Simulation summary

r2SCAN+rVV10 run on Cl-covered Rh(111) at a coverage of 5.4 Cl atoms/nm², starting from the clean surface, 0.75 nm² supercell (remark: r2SCAN+rVV10's magnetism here may be an artefact) finished: number of broken back bonds in the cell = 0
r2SCAN+rVV10 run on S/ZrN(100) with 4.8 S atoms nm⁻² adsorbed on the originally clean surface, 0.84 nm² supercell (remark: a rebuilt layer, which a real surface needn't reach) finished: number of broken back bonds in the cell = 6
r2SCAN+rVV10 run on AlN(101̄0) with 2.2 × 10¹⁴ OH cm⁻² replaced by Br, starting from one OH per top Al and one H per top N, 0.93 nm² supercell (remark: the starting surface has a lower form) finished: number of broken back bonds in the cell = 0
r2SCAN+rVV10 run on 4H-SiC(112̄0) with 18.6 Cl per nm² adsorbed onto the initially bare surface, 1.07 nm² supercell (remark: a rebuilt layer, which a real surface needn't reach) finished: number of broken back bonds in the cell = 15
r2SCAN+rVV10 run on germanium (100)-(2×1) with a single hydrogen on each dimer atom, after 3.1 H per nm² are replaced by fluorine, 1.28 nm² supercell finished: number of broken back bonds in the cell = 0
r2SCAN+rVV10 run on GaN(10-10), with one OH on each top Ga and one H on each top N, after adsorbing 1.0 HF per nm², 0.99 nm² cell (remark: a rebuilt layer, which a real surface needn't reach) finished: number of broken back bonds in the cell = 6
r2SCAN+rVV10 run on Br-covered Ru(101̄0) at a coverage of 4.4 Br atoms/nm², starting from the clean surface, 0.92 nm² supercell (remark: r2SCAN+rVV10's magnetism here may be an artefact) finished: number of broken back bonds in the cell = 0
r2SCAN+rVV10 run on O-covered Ag(111) at a coverage of 10.4 O atoms/nm², starting from the clean surface, 0.86 nm² supercell (remark: a rebuilt layer, which a real surface needn't reach) finished: number of broken back bonds in the cell = 30
r2SCAN+rVV10 run on W(110)-(2×1)-O (0.5 ML, threefold hollow sites) after adsorption of 14.2 F atoms/nm², 1.13 nm² supercell (remark: a rebuilt layer, which a real surface needn't reach) finished: number of broken back bonds in the cell = 12
r2SCAN+rVV10 run on Br-covered Pd(111) at a coverage of 3.8 Br atoms/nm², starting from the clean surface, 0.79 nm² supercell (remark: its electronic state is in doubt; r2SCAN+rVV10's magnetism here may be an artefact) finished: number of broken back bonds in the cell = 0
r2SCAN+rVV10 run on hydroxylated α-Al2O3(1-102), with 4.1 terminal OH and 4.1 bridging OH per nm², after replacing 5.8 OH per nm² by F, 1.22 nm² supercell (remark: a rebuilt layer, which a real surface needn't reach; the starting surface has a lower form) finished: number of broken back bonds in the cell = 5
r2SCAN+rVV10 run on Br-covered Ir(100) at a coverage of 0.9 Br atoms/nm², starting from the clean surface, 1.18 nm² supercell finished: number of broken back bonds in the cell = 0
r2SCAN+rVV10 run on I-covered Si(111) at 1.3 I atoms/nm², starting from the clean (2×2) reconstruction with adatoms and rest atoms, 1.53 nm² supercell (remark: a rebuilt layer, which a real surface needn't reach) finished: number of broken back bonds in the cell = 6